First-principles data

formula, system, theory, remark, magnetic moment within the departing fragment's atomic spheres at 218.21 fs [μB], magnetic moment within the departing fragment's atomic spheres at 300.71 fs [μB], magnetic moment within the departing fragment's atomic spheres at 419.23 fs [μB]
"fluorinated monoclinic HfO2(001), with 7.6 bridging F per nm², then modified (added HF: 0.9 per nm²)", "recoil ejection of HfF3 from the surface, 11.89 eV recoil along the outward surface normal applied to HfF3 as a unit, bridging ligands included, 4 Hf-O and 2 F-Hf surface bonds, Hf 1.74 Å beneath the topmost atom, 1.06 nm² supercell, T = 0 K, single MD trajectory, fragment taken as the kicked atoms with any ligands carried along, less any that detached", r²SCAN molecular dynamics, "may be off, as the trajectory didn't conserve energy well", 0.00, 0.00, 0.00